| crystal | space group | system | method | remark | result |
|---|---|---|---|---|---|
| single V atom on freestanding 1T-HfS2 monolayer with two S vacancies at nearest sites on opposite faces | - | - | HSE06+rVV10 on r2SCAN+rVV10 geometries | the same calculation in r2SCAN+rVV10 missed its lab check | Eb at the lowest-energy site, relative to the free atom (positive = bound) 3.62 eV; ETS (through-sheet penetration, free atom = 0) -1.76 eV; energy relative to an adatom on the pristine sheet at its deepest site -0.66 eV; energy at the through-sheet saddle point with respect to an adatom on the defect-free sheet 1.20 eV |
| Bi/1H-MoS2 monolayer with one upper-face S monovacancy (one Bi atom, no substrate) | - | - | HSE06+rVV10 on r2SCAN+rVV10 geometries | the same calculation in r2SCAN+rVV10 missed its lab check | Eb at the lowest-energy site, relative to the free atom (positive = bound) 3.46 eV; ETS (through-sheet penetration, free atom = 0) 4.71 eV; energy relative to an adatom on the pristine sheet at its deepest site -3.09 eV; energy at the through-sheet saddle point with respect to an adatom on the defect-free sheet 5.08 eV |
| one Fe atom on free-standing monolayer 1H-MoSe2 with one Se vacancy in the upper face | - | - | r2SCAN+rVV10 | this method missed its lab check | Eb at the lowest-energy site, relative to the free atom (positive = bound) 3.91 eV; ETS (through-sheet penetration, free atom = 0) -1.31 eV; formation energy at the most stable site, referenced to bulk Fe 0.97 eV; saddle-point energy for Fe permeation through the sheet, relative to bulk Fe 3.58 eV; energy relative to an adatom on the pristine sheet at its deepest site -2.24 eV; energy at the through-sheet saddle point with respect to an adatom on the defect-free sheet 0.36 eV |
| one In atom on free-standing monolayer 1H-MoS2 with one S vacancy in the top face, under 4% biaxial tensile strain | - | - | RPBE on r2SCAN+rVV10 geometries | the same calculation in r2SCAN+rVV10 missed its lab check | Eb at the lowest-energy site, relative to the free atom (positive = bound) 1.78 eV; ETS (through-sheet penetration, free atom = 0) 2.77 eV |
| single Ag atom on unsupported 1H-phase MoSe2 monolayer with a pore left by removing one Mo and its full shell of six Se | - | - | RPBE on r2SCAN+rVV10 geometries | the same calculation in r2SCAN+rVV10 missed its lab check; the empty opening is metastable | Eb at the lowest-energy site, relative to the free atom (positive = bound) 3.30 eV; energy relative to an adatom on the pristine sheet at its deepest site -3.14 eV |
| Cu | Fm-3m | Mn-N pair (Mn on Cu's site and interstitial N), 108-site supercell | RPBE on rescaled r2SCAN geometries | not checked against measurements | maximum binding energy among the configurations examined (attraction positive) 0.664 eV |
| one Al adatom on unsupported graphene with a tri-vacancy | - | - | RPBE on r2SCAN+rVV10 geometries | the same calculation in r2SCAN+rVV10 missed its lab check | Eb at the lowest-energy site, relative to the free atom (positive = bound) 5.06 eV; ETS (through-sheet penetration, free atom = 0) -4.78 eV; energy relative to an adatom on the pristine sheet at its deepest site -4.41 eV; energy at the through-sheet saddle point with respect to an adatom on the defect-free sheet -4.13 eV |
| single Pt atom on suspended single-layer GaS with one V_S in the top face | - | - | r2SCAN+rVV10 | this method missed its lab check | Eb at the lowest-energy site, relative to the free atom (positive = bound) 7.37 eV; formation energy at the most stable site, referenced to bulk Pt -1.26 eV; energy relative to an adatom on the pristine sheet at its deepest site -3.76 eV |
| Mn single atom on pristine 1H-phase NbS2 monolayer, free-standing | - | - | r2SCAN+rVV10 on rev-vdW-DF2 geometries | this method missed its lab check; noisy, as this method makes the sheet falsely magnetic | Eb at the lowest-energy site, relative to the free atom (positive = bound) 3.72 eV; ETS (through-sheet penetration, free atom = 0) 0.26 eV |
| one Zn atom on free-standing monolayer 1H-WS2 with O in place of one S of the upper face | - | - | rev-vdW-DF2 on r2SCAN+rVV10 geometries | the same calculation in r2SCAN+rVV10 missed its lab check | Eb at the lowest-energy site, relative to the free atom (positive = bound) 0.23 eV; ETS (through-sheet penetration, free atom = 0) 6.43 eV; energy relative to an adatom on the pristine sheet at its deepest site -0.09 eV; energy at the through-sheet saddle point with respect to an adatom on the defect-free sheet 6.58 eV |
| single Co atom on free-standing graphene with an O-doped divacancy (4 rim C atoms replaced by O) | - | - | rev-vdW-DF2 on r2SCAN+rVV10 geometries | the same calculation in r2SCAN+rVV10 missed its lab check | Eb at the lowest-energy site, relative to the free atom (positive = bound) 1.72 eV; energy relative to an adatom on the pristine sheet at its deepest site -0.94 eV |
| one Fe atom on free-standing graphene with a trivacancy | - | - | HSE06+rVV10 on r2SCAN+rVV10 geometries | the same calculation in r2SCAN+rVV10 missed its lab check | Eb at the lowest-energy site, relative to the free atom (positive = bound) 5.78 eV; energy relative to an adatom on the pristine sheet at its deepest site -5.64 eV |